Q: What does LAK on r²SCAN geometries give for an O atom (bonded to 3 Ga; to 4 Ga without the defect; 3.40 Å from the defect) at interstitial H (charge -1; as H on metal; nearest metals In at 1.7 Å, In at 2.3 Å, Ga at 3.0 Å, In at 3.1 Å and Ga at 3.1 Å) in amorphous In-Ga oxide (In:Ga = 1:2) (remark: such values missed their lab check; a learned potential made the glass; usually not the lowest form at this charge)?
A: The C_Q(¹⁷O) is 3.07 MHz.